a-HfO2 with 6.7 F/nm², reaction F* + HfCl4 → Cl* + HfFCl3 at a full inhibitor layer of aniline (bound by aniline → aniline*; 3.3 per nm²), less one molecule per cell,, supercell area 1.19 nm², p_gas = 10 Pa by transition-state theory on rev-vdW-DF2//r2SCAN+rVV10 (remark: not checked against measurements; one patch of a glass that a learned potential made; the slab has a lower form; with estimated vibrations) -> Arrhenius activation energy for reaction from the adsorbed state (250 °C) 0.08 eV, log10 of the rate constant from the adsorbed state in s⁻¹ at 250 °C 12.4, log10 of the reverse rate constant in s⁻¹ at 250 °C 4.7, E_a for desorption of the gaseous product (Arrhenius, 250 °C) 1.60 eV, log10[k_des(product) (s⁻¹)] at 250 °C 2.8, log10 of the reaction probability per surface collision at 250 °C 0.0
bare TiN(100), reaction Ru(tmm)(CO)3 → Ru(tmm)(CO)2* + CO* (Ru(tmm)(CO)3 = tricarbonyl(trimethylenemethane)ruthenium) at a full inhibitor layer of benzoic acid (bound by PhCOOH → C7H5O2* + ½ H2; 5.6 per nm²), less one molecule per cell,, 1.78 nm² cell by r2SCAN+rVV10 (remark: not checked against measurements; from a constrained structure, not a true saddle; other bonds change too) -> transition-state energy referenced to the reactants at infinite separation 3.64 eV, activation energy from the adsorbed state 4.07 eV, transition-state destabilization by the inhibitor (positive if raised), inhibited minus uninhibited surface at their respective best sites 4.41 eV